Calculated properties

Ni₂Pt₂Al₃Si₅ [Fmm2] by r2SCAN+rVV10 (remark: doubtful: it includes the strain energy of another functional's geometry) -> mixing enthalpy with respect to P4/mmm NiPtAl₄ and P4/mmm NiPtSi₄ -122.1 meV atom⁻¹